| Compound | Space group | Case | Functional | Result | experimental value |
|---|---|---|---|---|---|
| NbFe12Co3Be32 | I-4m2 | - | DFT-r2SCAN | density 4.81 g/cm³; energy above competing phases 18 meV/atom; cohesive energy 4.34 eV/atom; states at Fermi level 0.27 per eV per atom | - |
| CO2Ti2 | P-6m2 | - | r2SCAN+rVV10 | density 3.91 g/cm³; energy above competing phases 258 meV/atom; cohesive energy 6.84 eV/atom | - |
| chromium hafnium nitride CrHf3N5 | P-1 | - | DFT-r2SCAN | density 9.95 g/cm³; energy above competing phases 48 meV/atom; cohesive energy 6.77 eV/atom | - |
| K2LiSb3O9 | Pnn2 | - | DFT-r2SCAN | density 4.62 g/cm³; energy above competing phases 34 meV/atom; cohesive energy 4.18 eV/atom | - |
| Cs2KMoOF5 | I4mm | - | DFT-r2SCAN | density 4.40 g/cm³; energy above competing phases 40 meV/atom; cohesive energy 4.33 eV/atom | - |
| Ti3Ag2Ge3 | Cmcm | - | DFT-r2SCAN | density 7.25 g/cm³; energy above competing phases 68 meV/atom; cohesive energy 4.36 eV/atom; states at Fermi level 0.41 per eV per atom | - |
| CaCuO2 | Cmmm | - | r2SCAN+U | density 4.79 g/cm³; energy above competing phases 54 meV/atom | - |
| manganese tin sulfide MnSnS2 | P-3m1 | - | r2SCAN+rVV10 | density 4.76 g/cm³; energy above competing phases 158 meV/atom; cohesive energy 3.93 eV/atom; states at Fermi level 0.01 per eV per atom | - |
| platinum oxide PtO | P42/mmc | - | DFT-r2SCAN | density 13.61 g/cm³; cohesive energy 4.66 eV/atom; states at Fermi level 0.123 per eV per atom | density 14.1 g/cm³ |
| copper thorium oxide Cu2Th2O7 | Fd-3m | - | r2SCAN+U | density 8.32 g/cm³; energy above competing phases 329 meV/atom; states at Fermi level 0.02 per eV per atom | - |
| cesium vanadium fluoride CsVF3 | P63/mmc | - | r2SCAN+U | density 4.35 g/cm³ | - |
| tantalum palladium germanide TaPd2Ge3 | Pbam | - | DFT-r2SCAN | density 10.12 g/cm³; energy above competing phases 144 meV/atom; cohesive energy 4.88 eV/atom; states at Fermi level 0.34 per eV per atom | - |
| FSb2W | P-3 | - | r2SCAN+rVV10 | density 8.33 g/cm³; energy above competing phases 80 meV/atom; cohesive energy 4.49 eV/atom; states at Fermi level 0.37 per eV per atom | - |
| Al2Li3MnNbO7 | R3m | - | r2SCAN+U | density 4.40 g/cm³; energy above competing phases 49 meV/atom | - |
| lanthanum palladium vanadium oxide LaPd2VO6 | P-1 | - | DFT-r2SCAN | density 5.72 g/cm³; energy above competing phases 80 meV/atom; cohesive energy 5.51 eV/atom | - |
| zirconium manganese silicide Zr2Mn3Si | P63/mmc | - | DFT-r2SCAN | density 6.39 g/cm³; energy above competing phases 68 meV/atom; cohesive energy 4.69 eV/atom; states at Fermi level 0.62 per eV per atom | - |
| orthorhombic Bi2Se3 | - | - | r2SCAN+rVV10 | density 7.65 g/cm³; energy above competing phases 11 meV/atom; cohesive energy 3.07 eV/atom | Bi2Se3 (R-3m): density 7.51 g/cm³ (298 K), cohesive energy 2.62 eV per atom (heats of formation) |
| O7PTmW | P21 | - | r2SCAN+rVV10 | density 6.36 g/cm³; energy above competing phases 160 meV/atom | - |
| ordered Cd0.2Zn0.8O | Pmn21 | - | DFT-r2SCAN | density 6.20 g/cm³; energy above competing phases 15 meV/atom; cohesive energy 3.66 eV/atom | - |
| Au5VO4 | P2/c | no spin | r2SCAN+U | density 11.36 g/cm³; states at Fermi level 0.208 per eV per atom | - |
| strontium cobalt nitride SrCoN | Pbcm | - | DFT-PBEsol | density 5.24 g/cm³; energy above competing phases 6 meV/atom; states at Fermi level 0.09 per eV per atom | - |
| barium molybdenum sulfide BaMoS3 | P21/m | - | DFT-r2SCAN | density 4.19 g/cm³; energy above competing phases 56 meV/atom; cohesive energy 4.81 eV/atom | - |
| Zn8Se7S | P-42m | - | DFT-HSE06 | density 5.06 g/cm³; energy above competing phases 4 meV/atom | - |
| copper cobalt oxide CuCo2O4 | I41/amd | - | DFT-r2SCAN | density 6.35 g/cm³; energy above competing phases -8 meV/atom; cohesive energy 4.72 eV/atom | - |
| yttrium scandium germanide YSc2Ge | P21/c | - | DFT-r2SCAN | density 4.40 g/cm³; energy above competing phases 32 meV/atom; cohesive energy 4.62 eV/atom; states at Fermi level 0.63 per eV per atom | - |
| Sr3YScAs4 | P21/m | - | DFT-r2SCAN | density 4.44 g/cm³; energy above competing phases 56 meV/atom; cohesive energy 4.25 eV/atom | - |
| intermetallic Ti2CuSn | P4/mmm | - | DFT-r2SCAN | density 6.92 g/cm³; energy above competing phases 36 meV/atom; cohesive energy 4.41 eV/atom; states at Fermi level 0.28 per eV per atom | - |
| yttrium copper telluride Y3CuTe5 | Pbam | - | DFT-r2SCAN | density 5.24 g/cm³; energy above competing phases 64 meV/atom; cohesive energy 4.43 eV/atom | - |
| titanium manganese carbide Ti15MnC8 | R3m | - | DFT-PBEsol | density 4.72 g/cm³; energy above competing phases 86 meV/atom; states at Fermi level 0.61 per eV per atom | - |
| Ca2Fe2TaN5 | C2 | - | DFT-r2SCAN | density 5.44 g/cm³; energy above competing phases 100 meV/atom; cohesive energy 5.39 eV/atom | - |
| Y6Co3Ni | Cm | - | DFT-r2SCAN | density 5.55 g/cm³; energy above competing phases 57 meV/atom; cohesive energy 4.45 eV/atom; states at Fermi level 0.60 per eV per atom | - |
| iron tantalum telluride FeTa2Te6 | C2/m | - | r2SCAN+rVV10 | density 8.09 g/cm³; energy above competing phases 16 meV/atom; cohesive energy 4.38 eV/atom; states at Fermi level 0.19 per eV per atom | - |